First-principles data

* hydroxylated α-cristobalite SiO2(101) (single silanols, 4.9 OH/nm²), band of the Si-O stretch of OH bonded to Si (mixed with the bend of OH bonded to Si; motion of the slab's own bonds; the lower in wavenumber of 2 such; 2 modes per cell) at the reacting site after the step Hf-O-H* + HfCl4 → Hf-O-HfCl3* + HCl (earlier: HfCl4 binds at O-H and loses Cl as HCl, then H2O replaces the grafted group's Cl with OH, releasing HCl (three times)), simulation cell of 1.6 nm²: DFT-PBEsol (remark: not checked against measurements; the product may have lower forms) infrared intensity (per cell, field normal to the surface) 52 km/mol
* amorphous Ga-Zn oxide (Ga:Zn = 2:1), O atom (bonded to 1 Ga and 2 Zn at 1.82 to 1.94 Å), defect-free, quenched sample 5: r2SCAN with semicore states (remark: such values missed their lab check; a learned potential made the glass) quadrupole coupling C_Q of ¹⁷O 3.93 MHz
* cubic diamond (carbon), vanadium on a lattice site, charge 0, spin 1/2, about D2d symmetry, nucleus: C with 4 C at 1.53 to 1.55 Å, 3.92 Å from the atom with the most spin, mean of 4 alike: PBEsol on HSE06 geometries (remark: not a gapped ground state in this method) isotropic ¹³C hyperfine coupling a -0.49 MHz, axial ¹³C hyperfine coupling b (A∥ = a + 2b) 0.21 MHz, net spin on the atom (in its Voronoi cell) -0.001 electrons
* In-Ga-O in the amorphous phase (In:Ga at. ratio 3:1), 108 O atoms, no defects, quench #7: LAK on r2SCAN geometries (remark: such values missed their lab check; a learned potential made the glass) mean size of the quadrupole coupling C_Q of ¹⁷O (over all) 3.30 MHz, mean size of the quadrupole coupling C_Q of ¹⁷O (over the 46 bonded to 3 metals) 4.40 MHz, mean size of the quadrupole coupling C_Q of ¹⁷O (over the 61 bonded to 4 metals) 2.48 MHz
* SiH4 on the N(CH3)2-modified NbSi2(10-12) slab (silicon termination, initial N(CH3)2 surface density 3.9 per nm²), A = 1.53 nm²: r2SCAN+rVV10//rev-vdW-DF2 (remark: the same calculation in rev-vdW-DF2 missed its lab check on clean surfaces; the layer rearranges into a higher form than its reference, and a lower one may exist; it may split as it lands) adsorption energy (negative if bound) -0.35 eV
* amorphous 1:4:1 indium-gallium-zinc oxide, O atom (bonded to 2 In and 1 Ga; 3.45 Å from the defect) at an O vacancy (charge +2; the missing O was bonded to 3 Ga; nearest metals Ga at 1.7 Å, Ga at 2.3 Å, Ga at 2.3 Å, Ga at 3.4 Å and Ga at 3.6 Å): LAK on r2SCAN geometries (remark: such values missed their lab check; a learned potential made the glass; the sign means little, as η is near 1) quadrupole coupling C_Q of ¹⁷O 4.12 MHz
* single bismuth adatom at a close-packed step of Nb(110): transition-state theory on r2SCAN+rVV10 with PBEsol's prefactor (remark: this method missed its lab check on barriers; the program warned about an electronic state; the slab's magnetism may be an artefact; the prefactor is assumed, and may be tenfold off) rate per path of descending the step by exchange (25 °C) 2.4 s⁻¹, rate per path of descending the step by exchange (100 °C) 540 s⁻¹, rate per path of descending the step by exchange (250 °C) 250000 s⁻¹, rate per path of descending the step by exchange (400 °C) 7.7e+06 s⁻¹
* monoclinic HfO2 (P21/c), Mg on Hf's site next to Sc on Hf's site, in its lowest form at each charge: DFT-HSE06 (remark: not checked against measurements) lowest principal value of the elastic dipole (positive if it expands the crystal) (charge -1, Fermi level at the valence band top) -7.0 eV, middle principal value of the elastic dipole (positive if it expands the crystal) (charge -1, Fermi level at the valence band top) -3.2 eV, highest principal value of the elastic dipole (positive if it expands the crystal) (charge -1, Fermi level at the valence band top) 6.2 eV
* the reaction Si2H6* → SiH3SiH2* + H* on Si-terminated PtSi(011) (axes b < a < c) precovered with 6.3 Cl per nm², 1.58 nm² cell: harmonic transition-state theory on optB88-vdW//rev-vdW-DF2 (remark: the same calculation in rev-vdW-DF2 missed its lab check on clean surfaces' barriers) log10 of the forward rate constant in s⁻¹ (200 °C) 5.0, log10 of the forward rate constant in s⁻¹ (300 °C) 6.0, log10 of the forward rate constant in s⁻¹ (400 °C) 6.7, log10 of the reaction probability per collision from the gas (300 °C, if the layer doesn't block it) -6.2
* amorphous 2:3:1 indium-gallium-zinc oxide, pristine: LAK on r2SCAN geometries (remark: such values missed their lab check, which had only other elements; a learned potential made the glass) mean size of the quadrupole coupling C_Q of ¹¹⁵In (mean over 8 quenched samples) 202 MHz, mean size of the quadrupole coupling C_Q of ¹¹⁵In (lowest of 8 quenched samples) 189 MHz, mean size of the quadrupole coupling C_Q of ¹¹⁵In (highest of 8 quenched samples) 218 MHz, scatter (1σ) of the mean size of the quadrupole coupling C_Q of ¹¹⁵In (over 8 quenched samples) 11 MHz
* polar orthorhombic (Pca21) Hf0.5Zr0.5O2 with La on 6.25% of the cation sites and Cl on 3.12% of the anion sites, no applied stress, one quasirandom Hf15Zr15La2O62Cl2 supercell, single-domain homogeneous reversal, Pbcm-mediated, O crossing from one side of the cation planes to the other: HSE06 on r2SCAN+rVV10 geometries computed band gap (at the transition state) 5.2 eV
* amorphous In-Zn oxide (In:Zn = 2:1), In atom (neighbours O at 2.01, 2.15, 2.35, 2.36 and 2.50 Å; H at 1.76 Å; nearest metal Zn at 3.07 Å; 1.76 Å from the defect) at an O vacancy holding one H (charge -1; as H on metal; the missing O was bonded to 3 In and 1 Zn; nearest metals In at 1.9 Å, In at 2.1 Å, In at 2.6 Å, Zn at 2.7 Å and In at 2.9 Å): LAK on r2SCAN geometries (remark: such values missed their lab check, which had only other elements; a learned potential made the glass; it may ionize in a larger cell; metals trap two of the electrons, and in HSE06 such forms are almost never as stable as charge +1) quadrupole coupling C_Q of ¹¹⁵In -432 MHz, field-gradient asymmetry η 0.54
* InN (0001) face covered with adsorbed hydrogen, reaction AlCH3(g) + H* → AlH(CH3)* (insertion in a surface bond) at a surface In atom, fractional H surface coverage 0.75, slab supercell with 1.30 nm² surface area per side: rev-vdW-DF2//r2SCAN+rVV10 (remark: not checked against measurements; a carrier lies partly on the slab's underside) activation barrier (from the adsorbed state) 0.55 eV, transition-state energy (relative to the separated reactants) -1.81 eV, reverse barrier 0.49 eV
* oxidation of the Si-H bond of Si(SiH3)2(OH)-H by H2O2 in HF-containing aqueous solution, Si(SiH3)2(OH)-H modelling Si, multi-step oxidation pathway, 3 extra explicit waters, 1 mol L⁻¹ pre-associated etchant: LC-ωPBE-D3(BJ)/SMD//B3LYP-D4 (remark: this method missed its lab check) Gibbs energy barrier at 25 °C (largest rise from the reactants or any minimum reached first) 127.0 kJ/mol, log10 of the Eyring rate per bond in s⁻¹ (25 °C, 1 mol/L of preassociated etchant) -9.5
* AlSb (aluminum antimonide) (F-43m), recoiling Sb atom, PKA bonded to 4 Al, 144-atom supercell, T = 0 K, recoil about 3° off [100] and 52° from the direction to a bonded neighbor, impact parameter 2.0 Å with the Al atom 4.7 Å ahead, single trajectory at a PKA energy of 13.1 eV: r2SCAN molecular dynamics distance of the struck atom from its site (at 7.68 fs) 0.35 Å, distance of the struck atom from its site (at 10.2 fs) 0.46 Å, distance of the struck atom from its site (at 15.37 fs) 0.68 Å, distance of the struck atom from its site (at 23.57 fs) 1.02 Å, distance of the struck atom from its site (at 35.59 fs) 1.46 Å, distance of the struck atom from its site (at 52.68 fs) 2.01 Å
* In-Zn-O in the amorphous phase (In:Zn at. ratio 1:2), O atom (bonded to 1 In and 3 Zn; 3.22 Å from the defect) at an O vacancy (charge +2; the missing O was bonded to 2 In and 2 Zn; nearest metals Zn at 1.7 Å, In at 2.2 Å, In at 2.3 Å, Zn at 2.9 Å and Zn at 3.2 Å): LAK on r2SCAN geometries (remark: such values missed their lab check; a learned potential made the glass) quadrupole coupling C_Q of ¹⁷O -2.16 MHz
* ZrSi2 (Cmcm), randomly placed Zr atoms on Si sites, 11.8 per 100 lattice sites, or 18% of the Si sites: LDA on PBEsol geometries (remark: the lattice partly rebuilt itself on relaxing; a cell changed shape, which a film might not allow) density of states at the Fermi level 0.46 states/(eV atom)
* wurtzite gallium nitride, aluminum–beryllium defect pair (Al_Ga–Be_i), charge +2, Cs symmetry, local vibrational mode: the 2nd highest of 10 found about its light atoms: HSE06 at r2SCAN's lattice (remark: further local modes may be missing) harmonic wavenumber 842 cm-1
* β-ZrF4 (-111) surface, reaction Zr* + 4 F* + 3 SiI4(g) → Zr vacancy + ZrFI3(g) + 3 SiFI3(g) at a top Zr atom (originally bonded to 6 F), cell area 1.80 nm²: r2SCAN+rVV10 (remark: this method missed its lab check on which materials etch) overall reaction energy per atom removed 1.91 eV
* In-Ga-O in the amorphous phase (In:Ga at. ratio 1:2), hydroxyl's O at interstitial H (charge -1; with two electrons trapped on metals): r2SCAN ΔSCF (remark: a learned potential made the glass; without the cell's charged background, about 0.2 eV higher per unit of positive charge; some sites may ionize in a larger cell; some sites aren't minima in HSE06; most sites include a lasting rearrangement of the glass; most sites are probably less stable than at charge +1) core-level O 1s binding-energy shift (relative to its element's mean in the defect-free film, mean over the 11 sites where it's bonded to 1 In and 1 Ga) 0.86 eV, core-level O 1s binding-energy shift (relative to its element's mean in the defect-free film, mean over the 7 sites where it's bonded to 1 In and 2 Ga) 1.07 eV
* bare cubic TaN(100), distorted, surface Ta atom (bonded to 5 N, and to F of the adsorbate; 0.5 Å below the adsorbate-free surface's top heavy atom; one of 4 alike) beside reacted SF4 (split into S (on Ta) and 4 × F (on Ta)), coverage 0.65 per nm²: RPBE ΔSCF on r2SCAN+rVV10 geometries (remark: its lab check passed, but had no case like this; the thin slab distorts; the surface is metastable, as it has a lower form; the slab is probably too thin, so it may be 0.4 eV off; other products may be lower) core-level Ta 4f7/2 binding-energy shift (relative to the substrate's own line) 0.32 eV
* decomposition of surface-bound RhH(CO)4 to surface-bound Rh(CO)4 and H on Rh(111) with 6.0 coadsorbed CO per nm², A = 1.01 nm²: optB88-vdW//rev-vdW-DF2 (remark: the same calculation in rev-vdW-DF2 missed its lab check on clean surfaces' barriers; the layer rearranges into a higher form than its reference, and a lower one may exist; the clean surface was searched harder than the layer; it binds differently on the clean surface; the clean surface's value is doubtful) energy of the transition state less that on the clean surface, both relative to the gas 0.57 eV
* interstitial O in amorphous In-Zn oxide (In:Zn = 5:1), at a site where it rests at charge 0 as a peroxide ion, with O bonded to In at 2.19 Å, In at 2.20 Å, In at 2.64 Å, and O bonded to In at 2.13 Å, In at 2.29 Å, Fermi level at the conduction band minimum, against ½O2: DFT-HSE06 (remark: a learned potential made the glass; not checked against measurements, and a related check on crystals missed; a single hole may be bound too weakly; one site in one model; a lower form of another sort isn't counted) formation energy (charge -1) 0.62 eV
* gaseous As(OtBu)2, name: bis(tert-butoxo)arsenic: ωB97M-V//ωB97X-D3(BJ) (remark: not checked against measurements) adiabatic ionization energy 6.37 eV